Calculated properties

Ti3Ni5P4 (Pm) by r2SCAN meta-GGA -> mean Bader atomic volume of titanium 9.3 Å3, mean Bader atomic volume of nickel 10.9 Å3, mean Bader atomic volume of phosphorus 15.4 Å3